Crystal; Space group; Method; Result
tetragonal BaSr₂MgSb₂O; I4mm; DFT (r2SCAN); formation energy -1.53 eV/atom
trigonal Sr₃ZrTi₂O₉; P3̄m1; AM05; computed smallest direct gap 2.385 eV